At the HSE level, a complex of substitutional O on the C site and substitutional S on the C site in 4H-silicon carbide (space group P6_3mc, no. 186) (4H polytype, charge +1, spin 1/2, on the hexagonal site of C and the hexagonal site of C, about C1 symmetry, nucleus: Si with 1 O at 1.87 Å, 2 C at 1.88 to 1.89 Å, 1 Si at 2.39 Å and 1 S at 2.48 Å, 3.1 Å from the atom with the most spin) (remark: probably depends on the cell's size; sensitive to the k-mesh) shows a net spin on the atom (in its Voronoi cell) of 0.048 electrons, a net s spin on the atom (in its PAW sphere) of 0.004 electrons, a net p spin on the atom (in its PAW sphere) of 0.017 electrons and a net d spin on the atom (in its PAW sphere) of 0.002 electrons.

According to r2SCAN on HSE06 geometries, a complex of substitutional C on the O site and substitutional Mg on the Hf site in baddeleyite-type hafnium oxide (charge +1, spin 1/2, on the O site with 3 Hf at a mean 2.08 Å, about C1 symmetry, nucleus: Hf with 6 O at 2.03 to 2.23 Å and 1 C at 2.40 Å, 2.4 Å from the atom with the most spin) has a net spin on the atom (in its Voronoi cell) of 0.044 electrons.